First-principles data

At the LDA level, wurtzite ZnO with 8.33% Na and 8.33% In on the cation sublattice (zero pressure, one Zn40Na4In4O48 SQS, single-domain state) (remark: not checked against measurements; the gap is narrow, which makes responses unsure) shows a piezoelectric modulus e33 of 1.40 C m⁻², a piezoelectric modulus e31 of -0.67 C m⁻², a piezoelectric modulus e15 of -0.53 C m⁻² and a thin-film piezoelectric stress constant e31,f (clamped) of -1.49 C m⁻².